Computed values

compound	space group	system	theory	result
Ru5Ni	P-6m2	-	r2SCAN	density of states N(E) averaged over approximately E<sub>F</sub> ± 0.2 eV 0.921 states/eV per atom
Hf<sub>2</sub>TiCN<sub>2</sub>	I4mm	-	LDA (VWN)	density of states N(E) averaged over approximately E<sub>F</sub> ± 0.2 eV 0.327 states/eV per atom
CoZnTi<sub>4</sub>N<sub>2</sub>	Amm2	ε<sub>biax</sub> = +2.4% in the (010) plane, all other strains zero	r2SCAN	density of states N(E) averaged over approximately E<sub>F</sub> ± 0.2 eV 0.596 states/eV per atom; energy relative to the unstrained structure 19.04 meV atom⁻¹; average in-plane normal stress (+ tensile, − compressive) 9.961 GPa
SnZr<sub>2</sub>N	R3m	constrained to the Ti<sub>2</sub>SnN lattice	HSE06	density of states N(E) averaged over approximately E<sub>F</sub> ± 0.2 eV 0.228 states/eV per atom; mean Fermi velocity ⟨v<sub>F</sub>⟩ 8.503 10⁵ m/s
Ga<sub>2</sub>Sc<sub>2</sub>YN<sub>5</sub>	I4/mmm	constrained to the YSc<sub>2</sub>In<sub>2</sub>N<sub>5</sub> lattice	r2SCAN	density of states N(E) averaged over approximately E<sub>F</sub> ± 0.2 eV 0.028 states/eV per atom
Nb2W5	R-3m	+0.5% biaxial strain in the (0001) plane	r2SCAN	density of states N(E) averaged over approximately E<sub>F</sub> ± 0.2 eV 0.371 states/eV per atom; energy relative to the unstrained structure 0.994 meV atom⁻¹; average in-plane normal stress (+ tensile, − compressive) 2.072 GPa
Ti<sub>3</sub>C<sub>2</sub>N	P-3m1	-	HSEsol+SOC	density of states N(E) averaged over approximately E<sub>F</sub> ± 0.2 eV 0.164 states/eV per atom
CaRh2GaSi	I4mm	-	LDA	density of states N(E) averaged over approximately E<sub>F</sub> ± 0.2 eV 0.407 states/eV per atom
InPd<sub>3</sub>Mg<sub>4</sub>	P4/mmm	-	r2SCAN	density of states N(E) averaged over approximately E<sub>F</sub> ± 0.2 eV 0.338 states/eV per atom
InSr<sub>3</sub>O	Pm-3m	constrained to the Ba<sub>3</sub>InO lattice	r2SCAN	density of states N(E) averaged over approximately E<sub>F</sub> ± 0.2 eV 0.761 states/eV per atom
Cu3Au-type Ir<sub>3</sub>Ti	-	ε<sub>biax</sub> = -2% in the (111) plane	optB88-vdW	density of states N(E) averaged over approximately E<sub>F</sub> ± 0.2 eV 0.654 states/eV per atom; mean Fermi velocity ⟨v<sub>F</sub>⟩ 5.039 10⁵ m/s
TiSTe	P-6m2	-	rVV10	density of states N(E) averaged over approximately E<sub>F</sub> ± 0.2 eV 0.809 states/eV per atom; DOS spin polarization near E<sub>F</sub> 21.57 %; maximum atom-resolved spin moment 0.141 Bohr magnetons